{"formula": "4H-SiC", "case": "Si-site Ti, 4H polytype, charge -1, spin 1/2, on the quasi-cubic site of Si, about C1 symmetry, nucleus: Si with 4 C at 1.84 to 1.90 Å, 3.18 Å from the atom with the most spin, the higher in isotropic coupling's size of 2 such", "xc": "r²SCAN on HSE06 geometries", "remark": "not fully relaxed; sensitive to the k-mesh", "atomic spin population (Voronoi partitioning) [electrons]": 0.019}
{"formula": "amorphous SiO2 with 4.1 OH per nm²", "case": "reaction [CHO2]* + Hf(NMe2)4 → NMe2* + [CHO2]Hf(NMe2)3 (Hf(NMe2)4 = tetrakis(dimethylamido)hafnium) at a full inhibitor layer of HCOOH (bound by HCOOH + OH* → CHO2* + H2O; 4.1 per nm²), 1.45 nm² cell, gas at 10 Pa", "xc": "transition-state theory on HSE06-D3(BJ)//r²SCAN+rVV10", "remark": "not checked against measurements; an unconfirmed saddle; one patch of a glass that a learned potential made; the slab has a lower form; with estimated vibrations", "log10 of the net turnover frequency in s⁻¹ at 150 °C, neglecting competing reactions": -12.5, "log10 of the net turnover frequency in s⁻¹ at 250 °C, neglecting competing reactions": -11.2, "log10 of the net turnover frequency in s⁻¹ at 350 °C, neglecting competing reactions": -10.2}
{"formula": "F2 adsorbed on the hydroxylated anatase TiO2 (001) surface (4.7 terminal OH nm⁻²)", "case": "coverage 0.78 per nm², reacted: split into 2 × F (on Ti), 1 F-F bond opened", "xc": "rev-vdW-DF2//r²SCAN+rVV10", "remark": "not checked against measurements; the real surface's reconstruction is left out; other products may be lower", "reactive adsorption energy from the gas (negative if exothermic) [eV]": -2.15}
{"formula": "gas-phase reaction Ru(mmp)3 → Ru(mmp)2 + mmp", "case": "mmp: 1-methoxy-2-methyl-2-propoxo", "xc": "r²SCAN-D4//PBE0-D3(BJ)", "remark": "not checked against measurements", "bond dissociation enthalpy (BDE) at 298 K [kJ/mol]": 287.7}
{"formula": "α-Si3N4", "case": "Si-site In, Wyckoff position 6c, coordinated by 4 N at an average distance of 1.74 Å", "xc": "r2SCAN", "net atomic charge of In from Bader analysis, defect charge state +1 [e]": 1.72, "net atomic charge of In from Bader analysis, defect charge state -1 [e]": 1.72, "net atomic charge of In from Bader analysis, defect charge state -3 [e]": 0.70}
{"formula": "slab model of the monoclinic Hf0.5Zr0.5O2 (001) surface (P21/c, free-standing, 8 cation layers)", "case": "interleaved Hf and Zr planes, top and bottom surfaces each with 2 H2O adsorbed per 27 Å² cell", "xc": "one-shot HSE06 on r²SCAN+rVV10 orbitals and geometries", "remark": "the same calculation in r2SCAN+rVV10 missed its lab check", "surface energy (mean of both faces, relative to the crystal and free H2O at 0 K) [J/m²]": 0.03, "integral adsorption energy per H2O, starting from the uncovered film (negative for exothermic uptake) [eV]": -1.260}
{"formula": "reaction Ni(tmeda)Cl2(g) + 5/2 SiH4(g) → NiSi2(s) + tmeda(g) + 1/2 SiCl4(g) + 5 H2(g)", "case": "tmeda: tetramethylethylenediamine", "xc": "optB88-vdW//rev-vdW-DF2", "remark": "this method missed its lab check, putting depositions too far uphill", "electronic contribution to the reaction energy [eV]": -1.91, "reaction free energy ΔG(T = 200 °C, pi = 1 bar for each gas) [eV]": -3.80, "reaction free energy ΔG(T = 300 °C, pi = 1 bar for each gas) [eV]": -4.15, "reaction free energy ΔG(T = 400 °C, pi = 1 bar for each gas) [eV]": -4.50}
{"formula": "gaseous SnMe3(NH2)", "case": "name: amidotrimethyltin", "xc": "ωB97M-V//ωB97X-D3(BJ)", "remark": "not checked against measurements", "vertical IE [eV]": 8.88, "adiabatic ionisation energy [eV]": 8.17}
{"formula": "amorphous HfSiO4 network", "case": "one He atom", "xc": "transition-state theory on PBE0-D3(BJ) on r²SCAN+rVV10 geometries", "remark": "not checked against measurements; a learned potential made the glass; uncertain by an order of magnitude or more; a real film may be far more permeable", "median log10 gas permeability over 5 cells (mol·m⁻¹·s⁻¹·Pa⁻¹, dilute limit, 25 °C)": -22.2, "median log10 gas permeability over 5 cells (mol·m⁻¹·s⁻¹·Pa⁻¹, dilute limit, 200 °C)": -18.9, "median log10 gas permeability over 5 cells (mol·m⁻¹·s⁻¹·Pa⁻¹, dilute limit, 400 °C)": -17.2, "median log10 gas permeability over 5 cells (mol·m⁻¹·s⁻¹·Pa⁻¹, dilute limit, 900 °C)": -15.5}
{"formula": "non-resonant production of the Ti⁺/H⁻ ion pair by electron impact on gaseous TiH", "xc": "PBE0-D3(BJ)//ωB97X-D3(BJ)", "remark": "not checked against measurements", "thermodynamic threshold (T = 0 K) [eV]": 8.39}
{"formula": "a 5-atom Rh cluster on TiN(111), with a full layer of NH in the places of the next N", "case": "unreacted with the surface", "xc": "RPBE", "remark": "the same calculation in r2SCAN+rVV10 missed its lab check; a lower flat form between the capping groups may have been missed; rests on an intact structure that is metastable against reacting with the surface; an idealized termination", "energy of the heaped or upright form less the flat-lying form [eV]": -1.52}
{"formula": "removal of one neutral bromine atom from gaseous MoO2Br⁻ to leave MoO2⁻", "xc": "ωB97M-V//ωB97X-D3(BJ)", "remark": "not checked against measurements; a ground state's spin is unsure", "fragmentation energy at 0 K [eV]": 4.40}
{"formula": "F_O defect in a-In-Ga-Zn-O with a cation ratio of In:Ga:Zn = 3:1:1", "xc": "HSE06", "remark": "a learned potential made the glass; not checked against measurements; some sites trap no further electrons; some of its traps are shallow in r2SCAN, and may ionise in a larger cell", "spread (1σ) of the +1/-1 defect transition level over sites [eV]": 0.29}
{"formula": "gaseous TiCl(OMe)2⁻", "case": "triplet, anion of: chlorodimethoxotitanium", "xc": "ωB97X-D3(BJ)", "remark": "a ground state's spin is unsure", "Ti–Cl separation [Å]": 2.416, "Ti–O distance (center to ligand) [Å]": 1.880, "smallest angle subtended at titanium by its chlorine and oxygen neighbours [°]": 113, "θ_max(Cl–Ti–O) [°]": 114, "angle between two Ti–O bonds [°]": 133}
{"formula": "wurtzite-structure AlN containing 16.7 at.% calcium and 16.7 at.% titanium relative to total cations", "case": "σ = 0, single SQS configuration, Al32Ca8Ti8N48", "xc": "HSE06", "vL along c at constant D [km s⁻¹]": 8.76}
{"formula": "gaseous AlH2(iPr)", "case": "name: dihydrido(isopropyl)aluminium", "xc": "binary-encounter-Bethe (BEB) theory on Hartree-Fock orbitals with an ωB97M-V threshold", "remark": "not checked against measurements", "total electron ionization cross section at 70 eV [Å²]": 12.3, "total electron ionization cross section at 100 eV [Å²]": 11.7, "total electron ionization cross section at 200 eV [Å²]": 8.95, "total electron ionization cross section at 500 eV [Å²]": 5.10, "total electron ionization cross section at 1000 eV [Å²]": 3.06}